Computed values

With r2SCAN+rVV10, we obtain for Ni_3 on bare Si(100)-p(2×2) featuring buckled surface dimers, no passivation (most stable three-dimensional or standing geometry) (remark: an atom lies within the surface; the lowest form lies wholly beneath the top layer) a shortest Ni-Ni internuclear distance in the cluster of 2.52 Å, a minimum distance to surface Si atoms of 2.25 Å, a Bader charge transfer from the cluster to the support (positive when the cluster loses electrons) of -0.66 e, a Hirshfeld-partitioned net spin moment on the supported cluster of 0.0 μB and an adhesion energy of the cluster to the support, without cluster relaxation energy (positive = attractive) of 10.08 eV. Calculations on Ni_5 cluster adsorbed on Ir(111) (most stable three-dimensional or standing geometry) with r2SCAN+rVV10 yield a shortest Ni-Ni internuclear distance in the cluster of 2.32 Å, a minimum distance to surface Ir atoms of 2.42 Å, a Bader charge transfer from the cluster to the support (positive when the cluster loses electrons) of 0.94 e, a Hirshfeld-partitioned net spin moment on the supported cluster of 5.0 μB and an adhesion energy of the cluster to the support, without cluster relaxation energy (positive = attractive) of 10.99 eV.